Calculated properties

HSE gives the Au-Cr pair (Au_Si–Cr_i) in c-Si (q = +1, S = 1, approx. C3v) (remark: may be spin-contaminated) a total spin population on the Au atoms of -0.33 electrons, a total spin population on the Cr atoms of 3.71 electrons and a total spin population on the Si atoms of -1.38 electrons.